formula, space group, functional, result, observed
CdV2O4(OH)2, Pnma, r2SCAN+U, largest atomic moment 0.77 μB; magnetisation 0.21 T; lead of parallel spins over the best other order 1 meV per magnetic atom, -
monoclinic GaTe, C2/m, DFT (r2SCAN), density 5.10 g/cm³; energy above competing phases -96 meV/atom; cohesive energy 2.99 eV/atom, density 5.44 g/cm³ (monoclinic)